Q: What does HSE06 give for Ga2InN2Sb in P1, #1?
A: The average DOS within approximately ±0.4 eV of the Fermi level is 0.142 states/eV per atom.

Q: What does r2SCAN give for Hf3Fe2MnSb6 in P-31m, #162?
A: The average DOS within approximately ±0.4 eV of the Fermi level is 0.508 states/eV per atom, the frequency of the highest optical mode at Γ in the computed cell is 261.9 cm^-1 and the E_mix (ref. MnHfSb2 and FeHfSb2, both P-3m1) is 107.6 meV atom⁻¹.

Q: What does SCAN give for Rh2PdAuNi4Ge4 in I4mm?
A: The average DOS within approximately ±0.4 eV of the Fermi level is 0.308 states/eV per atom.

Task: estimate the HSE06 result for ZrWMo2Si8 in P4/mmm.
Answer: average DOS within approximately ±0.4 eV of the Fermi level 0.159 states/eV per atom, Hill shear modulus 170.3 GPa, E_Hill 398.1 GPa, c11 374.3 GPa, c12 120.9 GPa and c13 94.52 GPa

Task: estimate the HSE06 result for Cu2Au2Ba3As4 in P-3m1, #164.
Answer: average DOS within approximately ±0.4 eV of the Fermi level 0.360 states/eV per atom

Q: What does LDA give for PbCu2STeSe in P21, #4?
A: The average DOS within approximately ±0.4 eV of the Fermi level is 0.594 states/eV per atom.

Q: What does optB88-vdW give for GaTaHf in P4/nmm, #129 (remark: doubtful)?
A: The average DOS within approximately ±0.4 eV of the Fermi level is 0.713 states/eV per atom.

Task: estimate the rev-vdW-DF2 result for InSrN in P4/nmm, #129.
Answer: average DOS within approximately ±0.4 eV of the Fermi level 0.173 states/eV per atom

Task: estimate the PBEsol+D3(BJ) result for CuAgSb in F-43m, #216.
Answer: average DOS within approximately ±0.4 eV of the Fermi level 0.372 states/eV per atom

Q: What does PBEsol give for Ga4V3Ta in Cm, #8?
A: The average DOS within approximately ±0.4 eV of the Fermi level is 0.588 states/eV per atom, the Hill shear modulus is 37.24 GPa, the E_Hill is 103.8 GPa, the Poisson's ratio (Hill) is 0.393, the polycrystalline P-wave velocity is 4.868 km/s and the polycrystalline shear wave velocity is 2.045 km/s.

Task: estimate the AM05 result for Pt4IrCo in C2/m, #12.
Answer: average DOS within approximately ±0.4 eV of the Fermi level 1.298 states/eV per atom, electron spin polarization in an energy window around E_F -20.77 % and largest single-site spin moment (m_max) 1.978 Bohr magnetons

Task: estimate the HSE12s result for Mo9TiTa2 in Immm, #71.
Answer: average DOS within approximately ±0.4 eV of the Fermi level 0.494 states/eV per atom and E_mix (ref. TaMo3 and TiMo3, both Fm-3m) -4.396 meV atom⁻¹